DFT results

monoclinic hafnium(IV) oxide, W$_{\mathrm{Hf}}$-Zr$_{\mathrm{Hf}}$ complex, charge +1, spin 1/2, about C1 symmetry, nucleus: O with 1 W at 2.09 Å and 3 Hf at 2.19 to 2.31 Å, 2.09 Å from the atom with the most spin | HSE | principal ¹⁷O hyperfine value (smallest in size): 5.18 MHz | principal ¹⁷O hyperfine value (middle in size): 6.85 MHz | principal ¹⁷O hyperfine value (largest in size): -11.2 MHz | core-polarization part of the isotropic ¹⁷O hyperfine coupling: 2.75 MHz